DFT results

At the HSE06 on r2SCAN geometries level, an O atom (bonded to 1 Ga and 3 Zn; 2.69 Å from the defect) at an O vacancy holding two H (charge 0; as two H on metals; the missing O was bonded to 2 In and 1 Zn; nearest metals In at 2.0 Å, In at 2.1 Å, Zn at 2.2 Å, Ga at 2.9 Å and Zn at 3.3 Å) in amorphous InGaZnO4 quenched at 3 K/ps (remark: such values missed their lab check; a learned potential made the glass) shows a nuclear quadrupole coupling constant C_Q of ¹⁷O of 2.69 MHz. According to RPBE ΔSCF on r2SCAN+rVV10 geometries, a C atom (bonded to 2 H and 2 C; one of 2 alike) of gaseous pyrrolidine (molecule in vacuo) has a C 1s XPS binding energy on the vacuum scale with single-line experimental calibration of 290.42 eV and a C 1s binding energy shift relative to C bonded to 4 H in gas-phase CH4 of -0.42 eV. At the PBE0-D3(BJ)/SMD//B3LYP-D4 level, the aqueous oxidation of the Ge-Ge bond of GeH(SiH3)2-GeH3 (a cluster model of SiGe) by peracetic acid (oxidation by a one-step mechanism, 1 mol dm⁻³ etchant, 3 explicit water molecules added) (remark: this method missed its lab check; the change with temperature is unreliable; B3LYP-D4 and ωB97M-V disagree, so the saddle may be misplaced; ωB97M-V's barriers for Ge and SiGe are far above those from measured etch rates) shows a log₁₀(k_TST/s⁻¹) per bond (80 °C, [etchant] = 1 M) of -8.5. At the r2SCAN-D4//ωB97X-D3(BJ) level, the gas-phase DEA channel P(SiH3) + e⁻ → P⁻ + SiH3 (remark: not checked against measurements) shows an E_th (thermochemical, 0 K) of 1.85 eV. At the ωB97M-V/SMD//B3LYP-D4 with no outer waters level, MoF3(OH)2(H2O)⁻ (aq) (distorted octahedral, triplet) shows a partial charge on Mo from IAO population analysis of 1.79 e, an average net charge per F ligand from IAO population analysis of -0.68 e, a net IAO charge on the coordinated water molecule of 0.14 e, an average OH ligand charge (IAO) of -0.45 e, a maximum hydrogen IAO charge of 0.433 e and an integrated spin density on Mo of 1.83. According to DFT-r2SCAN, substitutional Ni in tungsten [Im-3m, cubic] has a q_Bader(Ni) of -0.32 e, a μ(Ni) of 0.0 μB, a trace of the relaxation volume tensor of -3.7 Å3 and a minimum Ni-W distance of 2.74 angstrom. According to ωB97M-V//ωB97X-D3(BJ), the gas-phase dissociation Pt(PF3) → Pt + PF3 (remark: not checked against measurements; unsure, as CCSD(T) disagrees; includes a large, rough spin-orbit shift; a ground state's spin is unsure) has a D_0 of 2.62 eV. According to ωB97X-D3(BJ), the pre-reactive complex for gas-phase ligand exchange between NbI5 and AlH(CH3)2 to form NbHI4 and Al(CH3)2I (in the singlet electronic state) has a Nb–I distance (bond broken in the reaction) of 2.73 angstrom, a Mayer bond order of the reaction's scissile Nb–I bond of 0.99, an Al–H distance (bond broken in the reaction) of 1.60 angstrom, a Mayer bond order of the reaction's scissile Al–H bond of 0.91, a Nb-H bond distance (bond that forms during the reaction) of 3.73 angstrom and a Mayer bond order of the Nb–H bond formed in the reaction of 0.02. According to HSE06-D3(BJ)//r2SCAN+rVV10, the reaction N-SiH2I* + H → N-SiHI* + H2 (hydrogen abstraction by a radical; following N-H* + SiH2I2 → N-SiH2I* + HI; the grafted Si is bonded to one NH of the surface) on β-Si3N4(0001) terminated with 6.0 NH2 and 6.0 NH groups per nm² (slab area 1.50 nm² per cell) (remark: not checked against measurements; no other adsorption site was searched) has an energy of adsorption of the unreacted species (exothermic taken as negative) of -0.01 eV. According to r2SCAN+rVV10, P42/nmc tetragonal HfO2, Sc on 6.25% of cation sites, compensating O vacancies on 1.56% of O sites (epitaxial constraint: polar phase (111), biaxial strain -3%, orientation of lowest energy for this phase, 1 SQS, Hf30Sc2O63) (remark: not checked against measurements; the tetragonal cell is distorted, and is tetragonal only on average) has a calculated band-gap energy (counting any defect levels) of 4.35 eV. At the DFT-r2SCAN level, ZnO (P63mc) with S on 6.25% of the O sites (2.6×10²¹ cm⁻³) (periodic array of neutral dopants, at the undoped r2SCAN lattice, no spin-orbit coupling) (remark: not checked against measurements) shows an E_V(doped) − E_V(undoped) with the host cores aligned of 0.333 eV, a fraction of spectral weight preserved at the valence band edge of 53 %, a S contribution to the valence band maximum of 22 %, an E_C(doped) − E_C(undoped) with the host cores aligned of 0.194 eV, a spectral weight P_Km(k) of the conduction band edge state of 94 % and a sulfur character of the conduction band edge of 2.5 %. According to DFT (LDA), a (111) superlattice of perovskite SrTiO3 and SrZrO3 (2 and 2 cation planes in turn, stress-free, space group Pc, pseudocubic axes a ≤ b ≤ c) (remark: the same calculation in r2SCAN+rVV10 missed its lab check; omits the quantum motion that keeps real SrTiO3 non-polar) has a soft phonon frequency for polarization along a of 109 cm-1, a polar soft-mode frequency ω_SM along b of 95 cm-1, a wavenumber of the soft transverse optical phonon polarised along c of 95 cm-1, a soft-mode dielectric strength normalised to the sum over all polar phonons (E ∥ a) of 0.15, a fractional soft-mode contribution to ε_ion along b of 0.17 and a ratio of the soft-mode dielectric strength to the ionic permittivity along c of 0.17. According to binary-encounter-Bethe (BEB) theory on Hartree-Fock orbitals with an ωB97M-V threshold, gaseous V(NMe2) (name: (dimethylamido)vanadium) (remark: not checked against measurements; Hartree-Fock's electronic state may differ from DFT's) has an electron collisional ionisation rate coefficient in a Maxwellian plasma with kT_e = 2 eV of 1.7e-15 m³/s, an electron collisional ionisation rate coefficient in a Maxwellian plasma with kT_e = 3 eV of 7.1e-15 m³/s, an electron collisional ionisation rate coefficient in a Maxwellian plasma with kT_e = 5 eV of 2.8e-14 m³/s and an electron collisional ionisation rate coefficient in a Maxwellian plasma with kT_e = 10 eV of 1.1e-13 m³/s. According to DFT (LDA), perovskite SrTiO3 with 2 Y for Sr and 1 Sr vacancy in 8 formula units (lowest arrangement found, stress-free, space group Pmm2, pseudocubic axes a ≤ b ≤ c, single domain at 0 K and fixed strain) (remark: the same calculation in r2SCAN+rVV10 missed its lab check; the cell is polar, so this may be a frozen ferroelectric's response; omits the quantum motion that keeps real SrTiO3 non-polar) has a differential permittivity along b averaged over fields from −1 to +1 MV/cm of 74.4, a change in polarization along b on applying 1 MV/cm of 6.50 μC cm⁻² and an ESD at 1 MV/cm along b of 3.18 J/cm³. According to PBEsol + Landauer transport, the asymmetric 43.1° grain boundary (3 -15 5)/(13 -9 3) (Σ37) in CsCl-type NiAl (remark: the same calculation in r2SCAN missed its lab check on pure metals' clean boundaries; may not be converged) has a RA product of 0.912 fΩ m², a ⟨R⟩ for electrons impinging from the (3 -15 5) grain of 47.6 %, a ⟨R⟩ for electrons impinging from the (13 -9 3) grain of 49.2 % and a Landauer conductance per unit area of 0.5307 ×10¹⁵ S/m². According to B2GP-PLYP-D3(BJ)//ωB97X-D3(BJ), gaseous SH(OEt) (name: ethoxohydridosulfur) (remark: not checked against measurements) has an IP_vert of 9.34 eV, a first adiabatic ionization energy of 8.57 eV, an electron affinity E(optimized neutral) − E(optimized anion) of 0.27 eV and a negative-ion vertical detachment energy of 2.47 eV. At the PBEsol on rescaled r2SCAN geometries level, a free-standing [100] nanowire (d = 0.82 nm) of ruthenium aluminide [Pm-3m, cubic] (Al6Ru6 per period, 12 atoms in total) (remark: functionals differ widely on its moments) shows a maximum atomic magnetic moment of 0.16 μB, an algebraically smallest magnetic moment on any atom (largest moment defined as positive) of -0.05 μB and a Σμ_i over all atoms in the 12-atom cell of 0.39 μB. At the CCSD(T)//PBE0-D3(BJ) level, the gas-phase reaction ZnH(NHtBu) → Zn + tBuNH2 (remark: not checked against measurements) shows a ΔH‡_298K for a single step of 250.3 kJ mol⁻¹. According to HSE06 on r2SCAN geometries, an O atom (bonded to 1 Ga and 3 Zn; 3.73 Å from the defect) at interstitial H (charge +1; as a hydroxyl; nearest metals In at 2.5 Å, Zn at 2.5 Å, Zn at 2.5 Å, Zn at 2.7 Å and In at 2.8 Å) in amorphous In-Ga-Zn-O (In:Ga:Zn = 1:1:4) (remark: such values missed their lab check; a learned potential made the glass; includes a lasting rearrangement of the glass) has a nuclear quadrupole coupling constant C_Q of ¹⁷O of -2.72 MHz. According to r2SCAN + Boltzmann transport with a constant mean free path, Ta5Ge3 [I4/mcm, tetragonal] (r2SCAN-relaxed structure) (remark: not checked against measurements) has a [ρ(B) − ρ(0)]/ρ(0) (orbital, B ⊥ J, mean of three axes, Bλ = 100 T nm) of 4.8 %, a [ρ(B) − ρ(0)]/ρ(0) (orbital, B ⊥ J, mean of three axes, Bλ = 1000 T nm) of 81 %, an orbital Δρ_∥/ρ_0 averaged over three axes at Bℓ = 100 T·nm of 2.4 % and an orbital Δρ_∥/ρ_0 averaged over three axes at Bℓ = 1000 T·nm of 35 %. According to rev-vdW-DF2, AlMeCl2 adsorbed on bare CoSi2(111), ending in a Si-Co-Si trilayer (not dissociated, surface concentration 0.91E14 cm-2) (remark: not checked against measurements; counts from the monomer, though the vapour can be largely dimers; at best metastable, as a reacted form is lower in r2SCAN+rVV10) has an energy of adsorption, negative when adsorption is favorable of -1.45 eV. At the DFT-PBEsol level, O-deficient, Gd-doped monoclinic ZrO2 (P21/c), 18.8% of cation sites holding Gd and 4.69% of O sites empty for charge neutrality (zero stress, one Zr26Gd6O61 special quasirandom structure (SQS)) (remark: not checked against measurements; the polar phase is strongly distorted; a more distorted form of the stress-free polar phase is lower) shows a ΔE relative to the polar Pca2_1 phase of -19.7 meV per formula unit. At the RPBE//rev-vdW-DF2 level, the H-transfer step from adsorbed NH2NH to the Ru(10-11) surface, NH2NH* → NHNH* + H* shows a forward activation barrier from the adsorbed reactant of 0.91 eV. According to r2SCAN+rVV10, a surface Cu atom (bonded to 9 Cu, and to C of the adsorbate; 0.1 Å above the adsorbate-free surface's top heavy atom; one of 2 alike) beside intact adsorbed C2F4 on uncovered (111) face of copper (1.14 nm⁻² coverage) has a d_min(Cu–Cu) of 2.47 angstrom, a maximum Cu–Cu bond length of 2.66 angstrom and a r(Cu_surf–C_ads) of 1.98 angstrom.